DFT results

## tetragonal InCo4Ge6(100) surface (space group I-42m), without spin polarization
r2SCAN results
specific surface energy: 1.03 J/m2

## LuAgS2 (space group I41/amd), (211) surface
r2SCAN+rVV10 results
specific surface energy: 0.80 J/m2

## Ca3Ni4Mn(SO4)8 (space group C2/m), (42-3) surface
r2SCAN+U results
specific surface energy: 0.62 J/m2

## tetragonal PdNi3(213) surface (space group I4/mmm)
r2SCAN results
specific surface energy: 2.06 J/m2